tetragonal Ti4TaCo5 (P4/mmm) by r2SCAN → interband ε_2 at 0.5 eV 41, interband ε_2 at 0.75 eV 31, interband ε_2 at 1 eV 14, interband ε_2 at 1.25 eV 14, interband ε_2 at 1.5 eV 15, interband ε_2 at 2 eV 19
hexagonal Zr3NiRhCuAl3 (P-6) by r2SCAN → interband ε_2 at 3 eV 16, interband ε_2 at 5 eV 10
monoclinic BaAuGa11 (C2/m) by r2SCAN → interband ε_2 at 3 eV 12, interband ε_2 at 5 eV 2.9
BaCaCuSi3 (Fmmm) by r2SCAN → interband ε_2 at 3 eV 13, interband ε_2 at 5 eV 7.0